First-principles data

compound & case & method & remark & quadrupole coupling C_Q of ¹⁷O [MHz] \\
\hline
a-InGaZnO$_4$ (cooling rate 3 K/ps) & O atom (bonded to 1 In, 1 Ga and 1 Zn; 2.57 Å from the defect) at an O vacancy (charge 0; the missing O was bonded to 1 In, 1 Ga and 1 Zn; nearest metals Zn at 1.5 Å, In at 1.6 Å, Ga at 2.6 Å, Ga at 3.3 Å and In at 3.7 Å) & LAK on r²SCAN geometries & such values missed their lab check; a learned potential made the glass & 2.87 \\
a-In–Ga–Zn–O with cation ratio In:Ga:Zn = 3:2:1 & O atom (bonded to 1 In, 1 Ga and 1 Zn at 1.82 to 2.05 Å), defect-free, melt-quenched sample 6 & LAK on r²SCAN geometries & such values missed their lab check; a learned potential made the glass & 2.96 \\
amorphous In-Ga-O with In:Ga = 1:5 & O atom (bonded to 4 Ga at 1.91 to 2.07 Å), defect-free, melt-quenched sample 7 & LAK on r²SCAN geometries & such values missed their lab check; a learned potential made the glass & 2.87 \\
amorphous Ga2O3 & O atom (bonded to 3 Ga; 3.44 Å from the defect) at an O vacancy (charge +2; the missing O was bonded to 3 Ga; nearest metals Ga at 1.9 Å, Ga at 2.4 Å, Ga at 2.7 Å, Ga at 3.0 Å and Ga at 3.2 Å) & HSE06 on r²SCAN geometries & such values missed their lab check; a learned potential made the glass & 6.17 \\
a-In–Ga–Zn–O with cation ratio In:Ga:Zn = 2:3:1 & O atom (bonded to 2 In, 1 Ga and 1 Zn; 2.52 Å from the defect) at interstitial H (charge -1; as H on metal; nearest metals Ga at 1.9 Å, Ga at 2.0 Å, In at 2.0 Å, Zn at 2.6 Å and In at 3.3 Å) & HSE06 on r²SCAN geometries & such values missed their lab check; a learned potential made the glass; usually not the lowest form at this charge & -1.60 \\
amorphous In-Zn-O with In:Zn = 5:1 & O atom (bonded to 4 In; 3.46 Å from the defect) at an O vacancy holding one H (charge +1; as H on metal; the missing O was bonded to 4 In; nearest metals In at 2.0 Å, In at 2.4 Å, In at 2.5 Å, In at 2.7 Å and Zn at 3.1 Å) & LAK on r²SCAN geometries & such values missed their lab check; a learned potential made the glass & -2.92 \\
a-In–Ga–Zn–O with cation ratio In:Ga:Zn = 1:4:1 & O atom (bonded to 2 In and 1 Ga at 1.84 to 2.33 Å), defect-free, melt-quenched sample 5 & LAK on r²SCAN geometries & such values missed their lab check; a learned potential made the glass & 4.41 \\
a-In–Ga–Zn–O with cation ratio In:Ga:Zn = 4:1:1 & O atom (bonded to 4 In; 3.12 Å from the defect) at interstitial H (charge -1; as a hydroxyl; nearest metals Zn at 2.4 Å, In at 2.5 Å, Zn at 2.7 Å, In at 2.8 Å and In at 3.0 Å) & LAK on r²SCAN geometries & such values missed their lab check; a learned potential made the glass; it may ionize in a larger cell; metals trap two of the electrons, and in HSE06 such forms are almost never as stable as charge +1; the sign means little, as η is near 1 & 1.78 \\